Relaxed structures from a DFT study of a Si dangling bond (backed by one Ge, one O and one Si) near the interface of HfO2/SiO2 on Si0.5Ge0.5(001) strained to Si

They can include metastable forms and reference structures, such as a clean host or a free molecule. Learned potentials proposed many of the starting structures, and made any amorphous part.

A reaction's end (Ge40H4Hf33O130Si82), relaxed in r2SCAN:
289
Lattice="10.8885 0 0 0 10.8885 0 1.0953 -0.3708 38.3968" pbc="T T T"
O 2.844 2.742 0.004
O 8.308 8.119 0.051
Si 9.46 9.264 0.14
Si 4.033 3.854 0.163
Si 1.968 7.046 0.242
Si 4.033 9.43 0.23
Si 1.593 1.733 0.27
Si 7.21 6.96 0.345
Si 7.483 1.801 0.427
Si 9.116 3.61 0.436
Si 0.2 8.1 1.439
Si 2.829 0.085 1.496
Si 5.644 2.742 1.543
Ge 5.599 8.217 1.532
Si 8.474 0.037 1.571
Si 3.024 5.482 1.578
Ge 0.07 2.789 1.677
Si 8.306 5.404 1.68
Si 4.25 1.374 2.912
Si 9.758 6.784 2.939
Ge 1.537 9.509 2.887
Ge 7.012 9.595 2.943
Ge 1.548 4.19 2.979
Ge 4.314 6.834 3.031
Ge 9.747 1.312 3.111
Ge 6.925 4.083 3.066
Si 5.58 0.017 4.346
Si 2.912 2.739 4.307
Si 8.381 8.164 4.297
Si 8.353 2.729 4.421
Si 0.167 5.484 4.41
Si 2.918 8.218 4.358
Ge 5.631 5.478 4.499
Ge 0.253 10.832 4.454
Ge 1.611 1.404 5.807
Ge 6.975 1.351 5.763
Ge 4.185 4.084 5.802
Si 9.717 4.092 5.793
Ge 1.567 6.84 5.762
Ge 7.063 6.87 5.827
Si 4.268 9.546 5.777
Ge 9.671 9.496 5.793
Si 2.949 0.015 7.195
Si 8.35 0.019 7.175
Ge 5.613 2.732 7.187
Si 11.054 2.728 7.188
Si 8.392 5.446 7.2
Si 2.898 5.497 7.198
Si 5.613 8.193 7.192
Ge 11.07 8.158 7.216
Ge 4.264 1.378 8.636
Si 9.694 1.361 8.57
Ge 1.551 4.109 8.574
Ge 6.995 4.11 8.603
Si 4.272 6.813 8.585
Ge 7.018 9.539 8.586
Ge 1.565 9.557 8.604
Ge 9.695 6.802 8.651
Ge 5.676 0.023 10.038
Si 11.002 -0.016 9.967
Si 8.342 2.698 9.972
Si 2.943 2.809 9.995
Si 5.596 5.452 9.995
Si 2.944 8.174 9.976
Si 8.356 8.198 10.035
Ge 11.08 5.436 10.06
Ge 1.546 1.371 11.239
Si 4.298 4.117 11.449
Ge 9.624 4.066 11.411
Ge 6.972 6.806 11.393
Ge 1.592 6.854 11.427
Ge 4.299 9.516 11.411
Si 9.685 9.542 11.446
Ge 7.037 1.39 11.5
Si 2.925 0.087 12.647
Ge 11.046 2.639 12.709
Si 2.974 5.512 12.823
Si 8.304 5.466 12.82
Si 11.057 8.188 12.804
Si 8.338 -0.05 12.916
Si 5.623 2.746 12.877
Ge 5.667 8.17 12.91
Ge 1.552 4.074 14.019
Ge 1.617 9.609 14.04
Si 4.245 1.313 14.157
Si 9.696 6.819 14.166
Ge 9.745 1.286 14.26
Ge 6.966 4.121 14.315
Ge 4.207 6.877 14.38
Ge 7.031 9.521 14.476
Si 2.639 2.508 15.374
Si 10.899 5.22 15.354
Si 0.544 0.189 15.519
Si 8.701 2.977 15.497
Si 3.266 8.79 15.532
Si 5.055 10.439 15.518
Si 5.843 5.769 15.655
Si 8.261 7.831 15.767
O 1.567 1.398 15.924
O 9.816 4.106 15.954
O 7.055 6.777 16.078
H 0.759 5.869 16.451
O 3.1 3.297 16.721
O 8.166 2.212 16.835
H 5.296 0.033 16.909
O 11.209 10.27 16.931
O 2.5 8.681 17.008
O 5.13 5.414 17.072
O 8.953 8.06 17.249
Si 1.298 9.366 17.881
Si 7.876 2.72 18.344
Si 2.615 3.363 18.266
O 6.495 3.559 18.255
O 10.052 5.896 18.327
O 1.092 3.967 18.374
Si 5.325 4.65 18.472
Si 9.812 7.488 18.514
O 11.249 8.231 18.55
O 9.257 3.454 18.823
O 2.697 1.88 18.882
O 3.837 4.196 18.964
Si 10.533 4.477 18.969
O 1.98 10.246 19.055
O 7.472 1.495 19.291
O 5.945 5.585 19.639
Si 2.092 0.76 19.861
O 9.025 7.743 19.941
O 0.594 1.292 20.226
O 6.693 10.071 20.31
O 10.767 4.72 20.541
Si 7.559 0.546 20.582
O 9.156 0.26 20.762
Si 6.413 5.19 21.142
O 2.964 0.594 21.206
Si 10.413 1.039 21.385
O 7.861 4.533 21.395
Si 9.227 7.994 21.538
Hf 6.028 8.803 21.643
O 5.316 4.152 21.775
O 6.414 6.663 21.844
O 10.403 8.951 21.896
O 7.106 1.213 21.974
O 3.287 5.759 21.991
Hf 9.75 4.469 22.15
O 10.053 2.421 22.231
O 4.175 8.235 22.205
O 9.35 6.582 22.392
O 7.891 8.576 22.374
O 2.878 3.147 22.502
Si 3.919 4.367 22.525
O 1.578 7.694 22.477
O 11.062 0.28 22.665
Si 3.044 7.186 22.696
O 5.42 10.281 22.904
Hf 3.176 1.038 23.12
Hf 0.719 9.233 23.445
O 11.321 4.817 23.469
O 2.609 9.957 23.613
Hf 7.616 6.643 23.658
Hf 6.607 0.854 23.864
O 4.932 1.963 23.912
O 1.614 1.814 24.06
O 6.501 5.015 24.144
O 3.868 4.605 24.181
Hf 10.46 1.54 24.287
O 8.435 1.986 24.333
O 8.89 4.87 24.273
O 3.377 7.212 24.371
O 5.911 7.623 24.363
Hf 1.873 3.829 24.5
Hf 4.466 9.198 24.452
O 11.491 7.829 24.984
Hf 10.46 6.033 25.061
O 8.763 7.457 25.112
O 10.661 10.601 25.06
O 6.247 10.152 25.219
Hf 7.532 3.611 25.337
Hf 5.071 5.93 25.309
O 3.743 0.339 25.38
O 11.026 3.078 25.584
O 1.41 5.482 25.792
O 6.609 1.675 25.873
Hf 4.571 2.203 26.049
O 2.744 3.01 26.224
O 5.617 4.016 26.254
Hf 2.185 7.319 26.335
O 3.744 8.775 26.355
O 6.73 6.274 26.647
O 3.789 6.027 26.832
O 8.63 9.771 26.849
O 9.818 5.996 26.934
Hf 6.845 -0.244 27.085
Hf 8.328 7.588 27.109
Hf 10.55 10.42 27.114
O 1.483 0.776 27.172
O 8.026 3.759 27.229
O 1.308 9.12 27.193
Hf 3.047 10.475 27.229
O 9.952 1.453 27.356
Hf 0.967 2.715 27.482
O 4.72 0.888 27.676
O 6.523 8.815 27.881
Hf 6.538 4.916 28.214
O 10.001 7.946 28.346
O 1.972 6.903 28.395
O 7.295 1.133 28.516
O 10.418 3.914 28.526
O 2.27 3.791 28.642
Hf 8.905 2.496 28.701
O 4.934 3.665 28.773
Hf 3.406 5.472 28.816
O 8.051 6.173 28.871
Hf 9.983 5.855 29.077
O 5.253 6.386 29.17
O 2.797 9.722 29.191
O 10.648 10.334 29.198
Hf 0.861 8.512 29.303
Hf 5.627 1.881 29.529
O 0.953 1.867 29.669
O 7.327 3.47 29.727
Hf 5.795 8.325 29.712
O 5.439 10.483 29.982
O 3.758 1.506 30.219
O 11.096 6.936 30.439
Hf 2.386 2.969 30.522
O 9.306 1.881 30.596
O 2.936 5.112 30.703
O 7.41 8.199 30.692
Hf 3.637 10.362 30.842
Hf 10.927 0.49 30.908
O 9.563 4.667 31.058
O 4.43 8.467 31.209
O 0.944 9.361 31.212
O 5.876 2.508 31.562
Hf 7.956 3.243 31.718
O 1.974 0.857 31.923
O 1.082 3.689 31.97
Si 10.602 4.502 32.276
Si 7.737 8.401 32.261
O 3.526 3.379 32.394
O 7.102 4.927 32.399
O 9.197 7.84 32.528
Hf 11.19 7.868 32.468
O 9.906 0.092 32.598
O 2.419 7.212 32.582
O 7.487 9.95 32.629
Si 4.857 2.602 32.838
Hf 2.538 5.184 32.78
O 7.829 1.703 32.947
O 11.259 5.812 32.944
O 3.24 9.837 33.017
O 6.526 7.589 33.078
Si 8.432 0.244 33.24
O 4.288 1.117 33.206
Si 2.775 0.474 33.311
O 4.75 5.942 33.262
Hf 4.082 7.95 33.279
O 9.785 3.578 33.371
Si 6.4 5.936 33.413
O 5.461 3.321 34.173
O 11.218 8.718 34.26
O 1.949 0.773 34.628
O 2.464 5.194 34.742
O 7.208 5.838 34.829
O 8.284 0.062 34.864
Si 10.004 3.428 35.035
O 3.443 7.611 35.137
O 11.528 2.873 35.383
O 3.505 2.538 35.649
O 8.804 2.508 35.569
O 9.669 4.912 35.566
O 9.282 7.463 35.57
Si 5.132 2.796 35.7
Si 10.78 8.134 35.692
O 6.213 1.564 35.83
Si 1.977 1.949 35.756
Si 8.516 6.051 35.783
Si 2.467 6.447 35.762
Si 7.826 1.239 35.872
O 11.848 6.974 36.05
O 10.839 9.21 36.941
O 5.465 3.79 36.953
O 1.887 1.247 37.214
O 2.891 5.878 37.227
O 7.912 5.951 37.288
O 8.158 0.779 37.374
H 5.734 9.609 37.385
H 10.688 3.653 37.499
O 4.006 7.942 38.208

A reaction's end (Ge40H4Hf33O130Si82), relaxed in r2SCAN:
289
Lattice="10.8885 0 0 0 10.8885 0 1.0953 -0.3708 38.3968" pbc="T T T"
O 2.843 2.746 0.004
O 8.308 8.123 0.051
Si 9.459 9.269 0.139
Si 4.032 3.858 0.163
Si 1.968 7.05 0.243
Si 4.033 9.434 0.228
Si 1.593 1.736 0.271
Si 7.21 6.964 0.346
Si 7.483 1.806 0.429
Si 9.116 3.614 0.436
Si 0.201 8.107 1.438
Si 2.83 0.089 1.495
Si 5.644 2.748 1.543
Ge 5.599 8.222 1.531
Si 8.475 0.042 1.571
Si 3.025 5.487 1.578
Ge 0.07 2.793 1.676
Si 8.307 5.409 1.681
Si 4.25 1.38 2.91
Si 9.759 6.791 2.936
Ge 1.537 9.515 2.886
Ge 7.012 9.601 2.942
Ge 1.549 4.195 2.977
Ge 4.315 6.839 3.031
Ge 9.747 1.317 3.111
Ge 6.926 4.088 3.066
Si 5.581 0.025 4.343
Si 2.913 2.745 4.304
Si 8.382 8.171 4.295
Si 8.354 2.734 4.42
Si 0.169 5.493 4.405
Si 2.919 8.224 4.357
Ge 5.632 5.484 4.499
Ge 0.255 10.839 4.453
Ge 1.611 1.413 5.804
Ge 6.974 1.357 5.762
Ge 4.186 4.09 5.8
Si 9.718 4.104 5.787
Ge 1.569 6.845 5.76
Ge 7.064 6.878 5.825
Ge 9.672 9.502 5.79
Si 4.269 9.555 5.775
Si 2.951 0.025 7.192
Si 8.351 0.025 7.172
Ge 5.613 2.739 7.186
Si 11.057 2.744 7.18
Si 2.902 5.505 7.198
Si 8.392 5.454 7.197
Si 5.613 8.202 7.19
Ge 11.071 8.162 7.212
Ge 4.264 1.387 8.636
Si 9.693 1.38 8.555
Ge 1.555 4.119 8.573
Ge 6.992 4.12 8.601
Si 4.277 6.822 8.585
Ge 9.696 6.808 8.65
Ge 7.019 9.545 8.586
Ge 1.566 9.564 8.596
Si 11.005 0.007 9.942
Ge 5.676 0.031 10.036
Si 8.338 2.706 9.964
Si 2.947 2.82 9.997
Si 5.601 5.464 10.004
Si 2.945 8.181 9.97
Si 8.357 8.204 10.035
Ge 11.082 5.444 10.06
Ge 1.549 1.375 11.23
Ge 9.634 4.057 11.402
Ge 6.993 6.806 11.412
Ge 1.593 6.865 11.422
Ge 4.304 9.516 11.407
Si 9.68 9.58 11.417
Ge 7.031 1.406 11.497
Si 4.293 4.135 11.457
Si 2.93 0.094 12.637
Ge 11.044 2.631 12.704
Si 8.329 5.44 12.837
Si 2.957 5.518 12.833
Si 11.062 8.242 12.762
Si 8.33 -0.036 12.908
Si 5.625 2.764 12.881
Ge 5.667 8.169 12.913
Ge 1.505 4.096 14.009
Ge 1.621 9.624 14.037
Si 4.238 1.329 14.149
Si 9.649 6.933 14.089
Ge 9.74 1.288 14.257
Ge 6.973 4.12 14.339
Ge 4.199 6.881 14.38
Ge 7.01 9.549 14.471
Si 2.624 2.527 15.345
H 10.63 6.477 15.328
Si 0.541 0.196 15.516
Si 8.719 2.978 15.512
Si 3.264 8.796 15.53
Si 5.037 10.461 15.513
Si 5.836 5.776 15.656
Si 11.201 5.059 15.845
Si 8.234 7.862 15.754
O 1.551 1.418 15.909
O 9.816 4.12 15.96
O 7.041 6.797 16.067
O 3.075 3.302 16.711
H 5.286 0.049 16.905
O 8.199 2.2 16.852
O 11.215 10.278 16.932
O 2.5 8.687 17.006
O 5.129 5.421 17.078
O 8.968 8.031 17.226
Si 1.296 9.363 17.88
O 6.521 3.573 18.232
Si 2.626 3.337 18.267
Si 7.889 2.717 18.354
O 1.095 3.919 18.432
O 10.059 5.878 18.36
Si 5.335 4.644 18.468
Si 9.815 7.476 18.508
O 11.246 8.225 18.541
O 2.717 1.847 18.866
O 9.266 3.441 18.859
O 3.855 4.165 18.959
Si 10.541 4.464 19.017
O 1.971 10.229 19.068
O 7.454 1.503 19.303
O 5.944 5.574 19.645
Si 2.101 0.747 19.863
O 9.023 7.742 19.934
O 0.61 1.295 20.234
O 6.696 10.069 20.312
Si 7.563 0.542 20.585
O 10.778 4.724 20.58
O 9.164 0.265 20.747
Si 6.409 5.184 21.149
O 2.973 0.587 21.209
Si 10.42 1.036 21.384
O 7.856 4.525 21.404
Si 9.224 7.987 21.533
Hf 6.026 8.801 21.645
O 5.314 4.145 21.782
O 6.41 6.659 21.848
O 10.4 8.943 21.895
O 7.118 1.2 21.984
O 3.287 5.754 21.995
O 10.054 2.413 22.235
Hf 9.738 4.46 22.173
O 4.174 8.231 22.211
O 9.343 6.577 22.391
O 7.889 8.572 22.372
O 2.876 3.141 22.508
Si 3.917 4.361 22.532
O 1.577 7.687 22.481
O 11.06 0.272 22.665
Si 3.043 7.181 22.7
O 5.419 10.278 22.907
Hf 3.177 1.032 23.124
Hf 0.716 9.226 23.445
O 11.318 4.814 23.482
O 2.606 9.952 23.616
Hf 7.614 6.643 23.662
Hf 6.607 0.848 23.87
O 4.933 1.959 23.915
O 1.612 1.807 24.063
O 6.501 5.014 24.149
O 3.866 4.6 24.188
Hf 10.46 1.533 24.29
O 8.435 1.985 24.339
O 8.888 4.868 24.278
O 3.376 7.206 24.375
O 5.91 7.621 24.368
Hf 1.87 3.823 24.506
Hf 4.463 9.193 24.454
O 11.491 7.824 24.987
Hf 10.46 6.03 25.068
O 8.762 7.455 25.117
O 10.658 10.594 25.062
O 6.247 10.147 25.223
Hf 7.529 3.608 25.343
Hf 5.07 5.926 25.313
O 3.742 0.335 25.382
O 11.025 3.069 25.589
O 1.408 5.477 25.801
O 6.609 1.671 25.879
Hf 4.57 2.198 26.052
O 2.743 3.004 26.229
O 5.615 4.011 26.257
Hf 2.185 7.315 26.339
O 3.743 8.771 26.358
O 6.729 6.27 26.651
O 3.789 6.024 26.837
O 9.815 5.991 26.94
O 8.627 9.767 26.853
Hf 6.843 -0.248 27.089
Hf 8.325 7.585 27.113
Hf 10.547 10.415 27.118
O 1.48 0.771 27.174
O 8.024 3.756 27.234
O 1.307 9.115 27.196
Hf 3.045 10.471 27.231
O 9.95 1.448 27.361
Hf 0.965 2.71 27.487
O 4.718 0.884 27.679
O 6.52 8.811 27.885
Hf 6.536 4.913 28.22
O 10 7.943 28.348
O 1.972 6.901 28.399
O 7.293 1.13 28.521
O 10.416 3.91 28.53
O 2.268 3.787 28.646
Hf 8.903 2.491 28.706
O 4.932 3.662 28.777
Hf 3.405 5.468 28.82
O 8.049 6.17 28.877
Hf 9.981 5.851 29.081
O 5.251 6.382 29.175
O 2.796 9.719 29.193
O 10.646 10.33 29.202
Hf 0.86 8.508 29.306
Hf 5.625 1.877 29.533
O 0.952 1.863 29.672
O 7.325 3.467 29.731
Hf 5.792 8.322 29.716
O 5.437 10.48 29.986
O 3.756 1.503 30.222
O 11.095 6.933 30.442
Hf 2.384 2.965 30.526
O 9.305 1.878 30.6
O 2.934 5.109 30.707
O 7.408 8.198 30.695
Hf 3.633 10.358 30.845
Hf 10.926 0.486 30.912
O 9.562 4.665 31.06
O 4.427 8.464 31.212
O 0.944 9.357 31.215
O 5.874 2.505 31.565
Hf 7.954 3.241 31.722
O 1.973 0.854 31.926
O 1.08 3.686 31.974
Si 10.601 4.5 32.278
Si 7.735 8.398 32.264
O 3.524 3.376 32.398
O 7.1 4.925 32.401
O 9.196 7.836 32.53
Hf 11.188 7.865 32.471
O 9.905 0.089 32.601
O 2.417 7.209 32.585
O 7.486 9.946 32.634
Si 4.856 2.599 32.841
Hf 2.537 5.181 32.785
O 7.827 1.7 32.95
O 11.258 5.809 32.947
O 3.238 9.834 33.021
O 6.523 7.586 33.08
Si 8.431 0.241 33.245
O 4.287 1.113 33.21
Si 2.774 0.472 33.314
O 4.748 5.939 33.265
Hf 4.08 7.948 33.283
O 9.781 3.576 33.373
Si 6.397 5.933 33.416
O 5.46 3.319 34.175
O 11.217 8.718 34.261
O 1.947 0.772 34.631
O 2.46 5.194 34.746
O 7.206 5.836 34.831
O 8.282 0.062 34.868
Si 10.001 3.428 35.037
O 3.44 7.61 35.14
O 11.525 2.873 35.382
O 3.503 2.539 35.649
O 8.8 2.509 35.571
O 9.668 4.912 35.568
O 9.279 7.464 35.57
Si 5.13 2.796 35.702
Si 10.777 8.135 35.693
O 6.21 1.563 35.834
Si 1.975 1.95 35.757
Si 8.514 6.051 35.785
Si 2.464 6.448 35.765
Si 7.823 1.239 35.875
O 11.845 6.975 36.053
O 10.836 9.214 36.94
O 5.464 3.793 36.953
O 1.885 1.25 37.216
O 2.888 5.879 37.23
O 7.911 5.954 37.29
O 8.157 0.78 37.377
H 5.734 9.613 37.382
H 10.687 3.657 37.499
O 4.007 7.945 38.206

A reaction's end (Ge40H4Hf33O130Si82), relaxed in HSE06:
289
Lattice="10.8885 0 0 0 10.8885 0 1.0953 -0.3708 38.3968" pbc="T T T"
O 2.848 2.728 0.027
O 8.313 8.111 0.075
Si 4.031 3.841 0.175
Si 1.968 7.047 0.247
Si 9.461 9.255 0.152
Si 4.031 9.429 0.24
Si 1.598 1.72 0.281
Si 7.477 1.794 0.444
Si 7.211 6.958 0.356
Si 9.105 3.6 0.457
Si 0.201 8.092 1.448
Si 2.831 0.08 1.51
Ge 5.597 8.213 1.539
Si 8.473 0.027 1.576
Si 5.64 2.735 1.558
Si 3.021 5.476 1.578
Ge 0.068 2.78 1.681
Si 8.302 5.399 1.692
Si 4.249 1.368 2.923
Si 9.758 6.776 2.943
Ge 1.536 9.502 2.892
Ge 1.546 4.185 2.98
Ge 4.312 6.826 3.034
Ge 7.011 9.59 2.95
Ge 9.746 1.303 3.115
Ge 6.923 4.077 3.074
Si 2.909 2.734 4.308
Si 8.381 8.156 4.297
Si 5.578 0.012 4.351
Si 8.355 2.724 4.422
Si 0.164 5.477 4.413
Si 2.919 8.212 4.361
Ge 5.628 5.473 4.505
Ge 0.253 10.825 4.459
Ge 6.974 1.347 5.764
Ge 1.609 1.4 5.809
Ge 4.18 4.079 5.805
Si 9.717 4.086 5.794
Ge 1.566 6.835 5.762
Ge 7.063 6.866 5.83
Si 4.267 9.541 5.779
Ge 9.668 9.49 5.795
Si 2.95 0.011 7.194
Si 8.35 0.016 7.174
Ge 5.611 2.727 7.186
Si 11.052 2.724 7.188
Si 8.393 5.44 7.199
Si 2.896 5.495 7.198
Si 5.611 8.19 7.192
Ge 11.069 8.153 7.216
Ge 4.264 1.375 8.636
Si 9.693 1.357 8.567
Ge 1.549 4.105 8.572
Ge 6.994 4.106 8.602
Si 4.27 6.81 8.582
Ge 7.018 9.536 8.584
Ge 1.564 9.554 8.603
Ge 9.695 6.797 8.651
Ge 5.677 0.021 10.036
Si 10.999 -0.019 9.961
Si 8.342 2.693 9.969
Si 2.943 2.808 9.992
Si 5.592 5.45 9.989
Si 2.946 8.171 9.972
Si 8.356 8.196 10.031
Ge 11.081 5.432 10.06
Ge 1.544 1.369 11.231
Si 4.296 4.117 11.443
Ge 9.621 4.064 11.408
Ge 6.968 6.806 11.384
Ge 1.592 6.854 11.423
Ge 4.299 9.513 11.409
Si 9.684 9.541 11.439
Ge 7.035 1.389 11.498
Si 2.924 0.088 12.638
Ge 11.043 2.634 12.703
Si 2.979 5.513 12.816
Si 8.3 5.468 12.809
Si 11.052 8.189 12.795
Si 8.338 -0.055 12.909
Si 5.617 2.747 12.869
Ge 5.668 8.169 12.907
Ge 1.552 4.075 14.005
Ge 1.617 9.608 14.029
Si 4.241 1.314 14.147
Si 9.688 6.822 14.153
Ge 9.742 1.282 14.254
Ge 6.962 4.125 14.3
Ge 4.209 6.878 14.378
Ge 7.032 9.518 14.469
Si 10.89 5.22 15.332
Si 2.637 2.511 15.364
Si 0.548 0.191 15.509
Si 8.695 2.98 15.482
Si 3.269 8.794 15.519
Si 5.055 10.44 15.5
Si 5.849 5.771 15.652
Si 8.261 7.831 15.764
O 1.565 1.402 15.902
O 9.807 4.11 15.925
O 7.058 6.78 16.072
H 0.744 5.865 16.435
O 3.088 3.298 16.713
O 8.155 2.227 16.823
H 5.295 0.03 16.891
O 11.221 10.278 16.921
O 2.509 8.692 16.997
O 5.147 5.405 17.069
O 8.958 8.061 17.241
Si 1.31 9.376 17.869
Si 7.878 2.725 18.334
Si 2.608 3.37 18.256
O 6.488 3.546 18.268
O 10.069 5.912 18.326
O 1.091 3.979 18.371
Si 5.326 4.645 18.469
Si 9.823 7.501 18.506
O 11.256 8.245 18.535
O 9.25 3.476 18.798
O 2.682 1.892 18.878
O 3.834 4.199 18.948
Si 10.532 4.488 18.962
O 1.99 10.254 19.042
O 7.501 1.493 19.281
O 5.942 5.577 19.639
Si 2.088 0.766 19.852
O 9.046 7.758 19.936
O 0.587 1.275 20.222
O 6.691 10.079 20.3
O 10.75 4.711 20.534
Si 7.559 0.549 20.575
O 9.151 0.259 20.777
Si 6.403 5.191 21.144
O 2.96 0.611 21.195
Si 10.412 1.036 21.386
O 7.847 4.538 21.41
Si 9.227 7.992 21.536
Hf 6.025 8.803 21.625
O 5.304 4.164 21.779
O 6.401 6.665 21.84
O 10.391 8.945 21.929
O 7.095 1.216 21.961
O 3.28 5.772 22.002
Hf 9.741 4.47 22.148
O 10.056 2.418 22.229
O 4.18 8.241 22.209
O 9.341 6.578 22.381
O 7.883 8.564 22.357
O 2.873 3.164 22.511
Si 3.912 4.382 22.533
O 1.586 7.713 22.48
O 11.063 0.283 22.666
Si 3.047 7.201 22.702
O 5.444 10.266 22.905
Hf 3.161 1.049 23.11
O 11.302 4.815 23.475
Hf 0.725 9.243 23.454
O 2.62 9.97 23.608
Hf 7.608 6.646 23.652
Hf 6.605 0.859 23.852
O 4.918 1.948 23.903
O 1.606 1.829 24.05
O 3.865 4.616 24.185
O 6.498 5.022 24.155
Hf 10.46 1.552 24.281
O 8.43 1.995 24.331
O 8.881 4.877 24.27
O 3.379 7.225 24.373
O 5.91 7.621 24.374
Hf 1.867 3.84 24.505
Hf 4.472 9.205 24.454
O 11.49 7.838 24.987
Hf 10.452 6.042 25.058
O 8.758 7.451 25.109
O 10.665 10.62 25.063
O 6.246 10.167 25.222
Hf 7.526 3.619 25.343
Hf 5.071 5.932 25.32
O 3.738 0.343 25.393
O 11.029 3.076 25.588
O 1.403 5.495 25.783
O 6.601 1.689 25.856
Hf 4.565 2.2 26.037
O 2.739 3.014 26.219
O 5.612 4.019 26.261
Hf 2.184 7.326 26.338
O 3.736 8.785 26.353
O 6.727 6.278 26.657
O 3.782 6.038 26.836
O 8.637 9.775 26.849
O 9.815 6.005 26.933
Hf 6.853 -0.237 27.083
Hf 8.33 7.588 27.11
Hf 10.556 10.435 27.117
O 1.485 0.78 27.184
O 8.014 3.762 27.238
O 1.309 9.128 27.2
Hf 3.047 10.479 27.239
O 9.958 1.463 27.371
Hf 0.965 2.718 27.488
O 4.721 0.905 27.674
O 6.535 8.83 27.889
Hf 6.539 4.925 28.225
O 10.003 7.94 28.348
O 1.969 6.908 28.394
O 7.289 1.147 28.509
O 10.415 3.921 28.529
O 2.271 3.792 28.646
Hf 8.902 2.505 28.708
O 4.938 3.686 28.795
Hf 3.406 5.476 28.819
O 8.054 6.181 28.873
Hf 9.986 5.864 29.075
O 5.247 6.403 29.172
O 2.8 9.724 29.201
O 10.652 10.334 29.197
Hf 0.86 8.516 29.305
Hf 5.626 1.889 29.531
O 0.952 1.874 29.685
O 7.327 3.471 29.737
Hf 5.8 8.339 29.718
O 5.436 10.49 29.975
O 3.761 1.514 30.225
O 11.094 6.942 30.439
Hf 2.387 2.976 30.528
O 9.297 1.875 30.594
O 2.926 5.111 30.702
O 7.409 8.218 30.704
Hf 3.641 10.372 30.849
Hf 10.923 0.49 30.909
O 9.572 4.651 31.083
O 4.445 8.487 31.221
O 0.93 9.361 31.212
O 5.884 2.501 31.573
Hf 7.959 3.243 31.727
O 1.977 0.85 31.927
O 1.097 3.691 31.987
Si 10.616 4.496 32.295
Si 7.746 8.41 32.268
O 3.541 3.392 32.388
O 7.108 4.924 32.42
O 9.204 7.848 32.526
Hf 11.193 7.867 32.472
O 9.911 0.1 32.603
O 2.431 7.218 32.587
O 7.499 9.954 32.648
Si 4.859 2.603 32.842
Hf 2.548 5.191 32.783
O 11.274 5.813 32.94
O 7.845 1.708 32.958
O 3.248 9.844 33.022
O 6.542 7.592 33.085
O 4.281 1.123 33.206
Si 8.443 0.249 33.252
Si 2.774 0.476 33.315
O 4.767 5.957 33.272
Hf 4.092 7.957 33.286
O 9.814 3.578 33.401
Si 6.414 5.944 33.425
O 5.453 3.312 34.184
O 11.213 8.71 34.268
O 1.95 0.778 34.631
O 2.475 5.211 34.743
O 7.22 5.847 34.84
O 8.295 0.067 34.874
Si 10.02 3.425 35.061
O 3.456 7.622 35.143
O 11.54 2.87 35.418
O 8.823 2.5 35.586
O 9.669 4.903 35.592
O 9.295 7.453 35.587
O 3.513 2.522 35.666
Si 5.136 2.784 35.71
Si 10.788 8.131 35.703
O 6.226 1.563 35.831
Si 1.985 1.937 35.772
Si 8.522 6.048 35.8
Si 2.482 6.46 35.764
Si 7.837 1.24 35.882
O 11.866 6.984 36.057
O 5.466 3.769 36.968
O 10.84 9.2 36.956
O 1.904 1.225 37.223
O 2.902 5.89 37.228
O 7.913 5.955 37.3
O 8.153 0.785 37.387
H 5.728 9.607 37.393
H 10.663 3.643 37.516
O 3.999 7.948 38.229
